Computed values

We ran DFT-r2SCAN on HfPt2Au [Pmmn] and found that its ε_2^inter(3 eV) is 17 and its ε_2^inter(5 eV) is 13.

When Ca2Pt3ZnSi4 [P-4m2] is calculated with DFT-r2SCAN, the ε_2^inter(0.5 eV) is 59, the ε_2^inter(0.75 eV) is 37, the ε_2^inter(1 eV) is 26, the ε_2^inter(1.25 eV) is 20, the ε_2^inter(1.5 eV) is 20 and the ε_2^inter(2 eV) is 12.

We ran DFT-r2SCAN on CuIn2SbO6 [R3] and found that its ε_2^inter(0.5 eV) is 7.7, its ε_2^inter(0.75 eV) is 2.6, its ε_2^inter(1 eV) is 1.9, its ε_2^inter(1.25 eV) is 1.6, its ε_2^inter(1.5 eV) is 1.2 and its ε_2^inter(2 eV) is 0.78.

When NiCu [P-3m1] is calculated with DFT-r2SCAN, the ε_2^inter(3 eV) is 9.4 and the ε_2^inter(5 eV) is 4.5.

When Co4RhIr [F-43m] is calculated with DFT-r2SCAN, the ε_2^inter(3 eV) is 19 and the ε_2^inter(5 eV) is 6.0.

When HfTiMoRh [P4mm] is calculated with DFT-r2SCAN, the ε_2^inter(3 eV) is 17 and the ε_2^inter(5 eV) is 13.

When LaAg2 [Cmcm] is calculated with DFT-r2SCAN, the ε_2^inter(3 eV) is 7.3 and the ε_2^inter(5 eV) is 6.4.

We ran DFT-r2SCAN on hexagonal TbH3 and found that its ε_2^inter(3 eV) is 7.0 and its ε_2^inter(5 eV) is 6.2.